DFT results

We ran r2SCAN meta-GGA on a (0 1 0) slab of PbCu2Se2S (space group Cmc21, No. 36) and found that its work function is 5.04 eV.
We ran r2SCAN meta-GGA on a (0 1 1) slab of Y3Ni2Zn9 (space group Immm, No. 71) (spin-paired calculation) and found that its work function is 3.96 eV.